First-principles data

Formula & Symmetry & Theory & Result \\
\hline
FeScF6 & R-3 & r2SCAN+U & in-plane (ab) electron effective mass 26 mₑ \\
C$_{12}$H$_{18}$N$_8$O$_6$ & #2 & r2SCAN+rVV10 & electron effective mass m$_e$* at 4° from a 3.2 mₑ; electron effective mass at 11° from [111] 23 mₑ; electron effective mass at 20° from [01−1] 33 mₑ \\
C$_{14}$H$_{12}$O$_2$ & #2 & r2SCAN+rVV10 & electron effective mass at 32° from [1−11] 2.2 mₑ; electron effective mass at 23° from [11−1] 5.4 mₑ; electron effective mass at 3° from [1−1−1] 15 mₑ \\
C$_5$H$_6$N$_2$O$_2$S & #2 & r2SCAN+rVV10 & electron effective mass at 7° from [011] 2.4 mₑ; electron effective mass at 19° from [110] 3.1 mₑ; electron effective mass at 23° from [1−11] 11 mₑ \\
Cs₃ErPr₂Te₆ & C2/m, no. 12 & r2SCAN+rVV10 & electron effective mass m$_e$* along the b direction 0.42 mₑ; effective mass of electrons along the crystallographic a axis 0.43 mₑ; electron effective mass perpendicular to the ab plane 0.64 mₑ \\
C$_6$H$_{18}$N$_2$O$_{10}$Te$_2$V$_2$ & #14 & r2SCAN+U+rVV10 & electron effective mass along the c axis 6.8 mₑ; electron effective mass m$_e$* along the b direction 12 mₑ \\
C$_7$H$_{10}$N$_2$O & #29 & r2SCAN+rVV10 & effective mass of electrons along the crystallographic a axis 2.2 mₑ; electron effective mass along the c axis 6.7 mₑ; electron effective mass m$_e$* along the b direction 8.8 mₑ \\
alpha-magnesium chloride & - & r2SCAN+rVV10 & in-plane (ab) electron effective mass 0.36 mₑ; electron effective mass along the c axis 0.45 mₑ \\
NaTlRuBr$_6$ & #5 & r2SCAN+rVV10 & conduction-band effective mass 14° off the bc-plane normal 9.0 mₑ; electron effective mass m$_e$* at 14° from c 11 mₑ; electron effective mass m$_e$* along the b direction 12 mₑ \\
BaCu4TiO(PO4)4 & P4/nmm & r²SCAN & in-plane (ab) electron effective mass 4.4 mₑ \\
Sr2GeCl6 & P21/c & r2SCAN+rVV10 & electron effective mass m$_e$* along the b direction 0.94 mₑ; electron effective mass m$_e$* at 11° from c 2.5 mₑ; conduction-band effective mass 11° off the bc-plane normal 12 mₑ \\
C$_5$H$_5$Br$_2$N$_3$ & #60 & r2SCAN+rVV10 & electron effective mass along the c axis 1.1 mₑ; electron effective mass m$_e$* along the b direction 6.0 mₑ; effective mass of electrons along the crystallographic a axis 11 mₑ \\
6H-perovskite Ba$_3$BiRu$_2$O$_9$ & - & r²SCAN & effective mass of electrons along the crystallographic a axis 15 mₑ; electron effective mass m$_e$* along the b direction 20 mₑ \\
C$_6$H$_4$Cl$_3$N & #4 & r2SCAN+rVV10 & electron effective mass m$_e$* along the b direction 2.6 mₑ; electron effective mass at 16° from the normal to the ab plane 40 mₑ \\
ZrHSCl & #160 & r2SCAN+rVV10 & in-plane (ab) electron effective mass 1.9 mₑ; electron effective mass along the c axis 0.96 mₑ \\
Rb$_2$KRhF$_6$ & #87 & r²SCAN & in-plane (ab) electron effective mass 6.4 mₑ; electron effective mass along the c axis 2.6 mₑ \\